Computed values

Crystal; Case; Functional; Remark; Result
bare TiN(100); "reaction Ru(tmm)(CO)3 → Ru(tmm)(CO)2* + CO* (Ru(tmm)(CO)3 = tricarbonyl(trimethylenemethane)ruthenium) at a full inhibitor layer of CF3COOH (bound by CF3COOH → C2O2F3* + ½ H2; 5.6 per nm²), 1.78 nm² cell, gas at 10 Pa"; transition-state theory on optB88-vdW//r2SCAN+rVV10; "not checked against measurements; from a constrained structure, not a true saddle; with estimated vibrations"; base-10 logarithm of the reactive sticking coefficient, 250 °C -58.3
amorphous Si3N4 surface with 4.3 NH2 nm⁻² and 4.3 NH nm⁻²; "reaction N-H* + Hf(OiPr)4 → N-Hf(OiPr)3* + iPrOH (Hf(OiPr)4 = tetraisopropoxohafnium) at a full inhibitor layer of acetylacetone (enol) (bound by Hacac + NH2* → C5H7O2* + NH3; 3.4 per nm²), lateral cell area 1.16 nm², under 10 Pa of gas"; transition-state theory on ωB97M-V//r2SCAN+rVV10; "not checked against measurements; from a constrained structure, not a true saddle; its edge-sharing tetrahedra may be unusually reactive; one patch of a glass that a learned potential made; the slab has a lower form; with estimated vibrations"; base-10 logarithm of the reactive sticking coefficient, 250 °C -47.4
bare Ru(0001); "reaction MoCl5 → MoCl4* + Cl* at a full inhibitor layer of 3-hexyne (bound by hexyne → C6H9* + ½ H2; 3.2 per nm²), less one molecule per cell,, 1.57 nm² cell, gas at 10 Pa"; transition-state theory on rev-vdW-DF2//r2SCAN+rVV10; "not checked against measurements; an unconfirmed saddle; with estimated vibrations"; base-10 logarithm of the reactive sticking coefficient, 400 °C 0.0